Calculated properties

Within PBEsol+DMFT, rhombohedral CuNi2GeO6 [R3, #146] is found to have a largest long-lived d-shell local moment in the paramagnetic state of 1.766 μB and a maximum equal-time d-shell moment of 1.846 μB.
a monoclinic Fe5Ni(010) slab [C2/m, #12] (7.3 Å slab) was studied in PBEsol+DMFT (remark: not the ground state), where its largest long-lived d-shell local moment in the paramagnetic state equals 2.430 μB and its maximum equal-time d-shell moment equals 2.703 μB.
Within PBEsol+DMFT, a neutral Rh-on-Cr antisite in CrFe4Rh [F-43m] (24-atom cell) is found to have a largest long-lived d-shell local moment in the paramagnetic state of 1.509 μB and a maximum equal-time d-shell moment of 2.662 μB.
Within PBEsol+DMFT, rhombohedral MnGa [R-3m, #166] is found to have a largest long-lived d-shell local moment in the paramagnetic state of 2.936 μB and a maximum equal-time d-shell moment of 3.250 μB.